C14H28N2O8 [P-1, triclinic] by r2SCAN+rVV10 → bulk modulus 22 GPa
Ru3Be17 [Im-3, cubic] by r2SCAN → bulk modulus 158 GPa
BaTbAgTe3 [Cmcm] by r2SCAN+rVV10 → bulk modulus 41 GPa
Ba2ScZn3Sn4 [P-4m2, tetragonal] by r2SCAN → bulk modulus 49 GPa
Zn3Sb2 [P-42_1m, tetragonal] by r2SCAN → bulk modulus 52 GPa
Mg2Rh5ZnB2 [P4/mbm, tetragonal] by r2SCAN → bulk modulus 191 GPa
C14H18F2N6O6 [P-1, triclinic] by r2SCAN+rVV10 → bulk modulus 19 GPa
Sc2Ti2SbAs [I4mm, tetragonal] by r2SCAN → bulk modulus 101 GPa
FeCrIrO6 [P-31c, trigonal] by r2SCAN+U → bulk modulus 189 GPa
Sr4BiSbO [I4mm, tetragonal] by r2SCAN+rVV10 → bulk modulus 42 GPa
Li8NbO6 [P-1, triclinic] by r2SCAN → bulk modulus 105 GPa
AuAlSn [P4/nmm] by r2SCAN → bulk modulus 87 GPa
Pd2AgAl8 [C2/m, monoclinic] by r2SCAN → bulk modulus 112 GPa
BiZn2IrO8 [Cmmm] by r2SCAN → bulk modulus 152 GPa
Co3Te2Se2 [C2/m, monoclinic] by r2SCAN → bulk modulus 74 GPa
YCoCuGe2 [I-4m2] by r2SCAN → bulk modulus 114 GPa